{"formula": "tetragonal Co3Pt4Cu", "sg": "P4/mmm, no. 123", "case": "(110)-oriented surface, slab thickness = 7.6 Å", "xc": "DFT-r2SCAN", "net spin moment [μB/atom]": 0.96}
{"formula": "tetragonal Ca4ZnAl", "sg": "P4/mmm, no. 123", "xc": "OFR2", "electronic density of states near the Fermi level (within about 0.2 eV) [states/eV per atom]": 0.733}
{"formula": "Ca2Sn2AsP", "sg": "P4mm", "case": "(110) surface, 8.9 Å film", "xc": "DFT-HSE06", "calculated bandgap energy [eV]": 0.00}
{"formula": "orthorhombic Hf2IrPd", "sg": "Cmcm, no. 63", "case": "(010)-oriented surface, slab thickness = 9.6 Å", "xc": "DFT-r2SCAN", "surface energy [J/m2]": 1.98}
{"formula": "CoAu2Zn5", "case": "slab cut parallel to the (100) plane, thickness: approx. 8 Å, indexing: ordered cell, substitution: Ag for outermost Au", "xc": "DFT-PBEsol", "electronic density of states near the Fermi level (within about 0.2 eV) [states/eV per atom]": 0.373, "DOS spin polarization near EF [%]": -26.48, "highest spin moment of any atom [μB]": 0.573}
{"formula": "tetragonal CoCuSn4", "sg": "P4/mmm, no. 123", "xc": "PBEsol+SOC", "calculated bandgap energy [eV]": 0.00}
{"formula": "triclinic In7HgP4As4", "sg": "P1, no. 1", "case": "middle dopant–dopant configuration", "xc": "r2SCAN-L", "calculated widest band gap in the vicinity of the Fermi level [eV]": 0.241, "calculated energy gap between occupied and unoccupied states [eV]": 0.000}
{"formula": "orthorhombic BeZn2Te3", "sg": "Imm2, no. 44", "case": "(100)-oriented surface, slab thickness = 4.2 Å", "xc": "r2SCAN+rVV10", "conduction band minimum below the vacuum level [eV]": 2.88}
{"formula": "hexagonal PtCu6Zn", "sg": "P-6m2, no. 187", "xc": "r2SCAN+SOC", "electronic density of states near the Fermi level (within about 0.4 eV) [states/eV per atom]": 0.336}
{"formula": "Sc2Cu5NiGe", "sg": "Cm", "xc": "DFT-r2SCAN", "calculated bandgap energy [eV]": 0.00}
{"formula": "monoclinic BaMn3O6", "sg": "C2/m, no. 12", "case": "N-for-O substitution (site 6 of 7), 1/24 substitution", "xc": "DFT-r2SCAN", "remark": "not the ground state", "electronic density of states near the Fermi level (within about 0.4 eV) [states/eV per atom]": 0.116, "DOS spin polarization near EF [%]": 97.74, "net μ_spin per cell [μB]": 43, "highest spin moment of any atom [μB]": 3.393}
{"formula": "tetragonal RuRh2", "sg": "I4/mmm, no. 139", "case": "(001)-oriented surface, slab thickness = 22.7 Å", "xc": "DFT-HSE06", "calculated bandgap energy [eV]": 0.00}
{"formula": "orthorhombic Ba3VO6", "sg": "Cmc2_1, no. 36", "xc": "DFT-HSE06", "remark": "doubtful: a hybrid seldom loses a moment, so this one has probably kept a false state from its start", "calculated widest band gap in the vicinity of the Fermi level [eV]": 3.623, "calculated energy gap between occupied and unoccupied states [eV]": 0.000, "highest spin moment of any atom [μB]": 0.000}
{"formula": "cubic V", "sg": "Pm-3n, no. 223", "case": "(001)-oriented surface, slab thickness = 4.1 Å", "xc": "CHGNet 0.3.0 (machine-learned potential)", "surface energy [J/m2]": 2.34, "measured": "V (bcc, Im-3m): mean surface energy = 2.5 J/m²"}
{"formula": "monoclinic Zn2Si2PAs3", "sg": "C2, no. 5", "case": "Sn-for-Si substitution, 1/12 substitution", "xc": "vdW-DF2", "calculated widest band gap in the vicinity of the Fermi level [eV]": 1.169, "calculated energy gap between occupied and unoccupied states [eV]": 1.169}
{"formula": "TiNb2Mo4Al", "sg": "R-3m", "xc": "DFT-PBEsol", "mean atomic volume [A^3/atom]": 15.7}
{"formula": "triclinic Ta3Nb2TiC6", "sg": "P1, no. 1", "case": "neutral missing Ta atom (site 3 of 3), supercell of 24 atoms", "xc": "BEEF-vdW", "electronic density of states near the Fermi level (within about 0.4 eV) [states/eV per atom]": 0.284}
{"formula": "hexagonal Zr4RuAlC2", "sg": "P-6m2, no. 187", "case": "(11-20)-oriented surface, slab thickness = 6.5 Å", "xc": "DFT-r2SCAN", "nearest-neighbor distance averaged over all atoms [Å]": 2.274, "slab thickness d between the centres of the outermost atoms [Å]": 4.938, "minimum atomic pair distance r_min [Å]": 2.135}
{"formula": "tetragonal La4Sc", "sg": "I4/mmm, no. 139", "case": "(110)-oriented surface, slab thickness = 7.7 Å", "xc": "DFT-r2SCAN", "surface energy [J/m2]": 0.81}
{"formula": "tetragonal MnPdNiAu", "sg": "I-4m2, no. 119", "case": "Ag-for-Ni substitution, 1/8 substitution", "xc": "DFT-r2SCAN", "remark": "doubtful: a reported test of magnetic order or of stability may not show what is said of it", "net μ_spin per cell [μB]": 0.599}
{"formula": "orthorhombic Hf2AlSi2", "sg": "Immm, no. 71", "case": "(100)-oriented surface, slab thickness = 3.8 Å", "xc": "DFT (LDA)", "remark": "doubtful: it includes the strain energy of another functional's geometry", "surface energy [J/m2]": 1.95}
{"formula": "Th2S2SeH2", "case": "As-for-Se substitution in a sheet, 1/4 substitution", "xc": "DFT-r2SCAN", "ΔE_sub [eV]": 2.76}
{"formula": "monoclinic TiV5", "sg": "C2/m, no. 12", "case": "(110)-oriented surface, slab thickness = 10.9 Å", "xc": "DFT-r2SCAN", "work function φ [eV]": 3.86}
{"formula": "tetragonal ZrMnPt2", "sg": "P4/mmm, no. 123", "case": "neutral C interstitial, supercell of 32 atoms", "xc": "DFT-r2SCAN", "greatest distance moved by any host atom [Å]": 0.170}
{"formula": "Sr2Cu2CoO2S2", "sg": "I4/mmm", "xc": "DFT-HSE06", "net spin moment [μB/atom]": 0.33}
{"formula": "tetragonal Sr2Pt4PdGa3", "sg": "P-4m2, no. 115", "case": "neutral missing Pt atom (site 1 of 3), supercell of 30 atoms", "xc": "DFT-HSE06", "electronic density of states near the Fermi level (within about 0.4 eV) [states/eV per atom]": 0.369}
{"formula": "AlB2-type TaB2", "sg": "P6/mmm", "case": "Au substituting for Ta, 1 in 24", "xc": "optB88-vdW", "electronic density of states near the Fermi level (within about 0.4 eV) [states/eV per atom]": 0.308}
{"formula": "tetragonal CsSrBi", "sg": "P4/nmm, no. 129", "xc": "DFT-r2SCAN", "unit-cell edge length a [Å]": 5.798, "unit-cell edge length c [Å]": 9.033}
{"formula": "monoclinic TiMoS2SeTe", "sg": "Pm, no. 6", "xc": "vdW-DF", "electronic density of states near the Fermi level (within about 0.4 eV) [states/eV per atom]": 0.574}
{"formula": "monoclinic Sc4GeTeSe2", "sg": "P2/m, no. 10", "case": "neutral missing Sc atom (next to 2 Ge, 3 Se and 1 Te), 32-site supercell, all Δμ = 0 relative to the elemental phases", "xc": "SOGGA11", "remark": "doubtful: it includes the strain energy of another functional's geometry", "formation energy E_f [eV]": 2.97}
{"formula": "orthorhombic YSi", "sg": "Cmcm, no. 63", "xc": "DFT-PBEsol", "mean atomic volume [A^3/atom]": 21.1}
{"formula": "orthorhombic Zr2TiGeO8", "sg": "Imm2, no. 44", "case": "(100)-oriented surface, slab thickness = 9.9 Å", "xc": "DFT-HSE06", "conduction band minimum below the vacuum level [eV]": 4.64}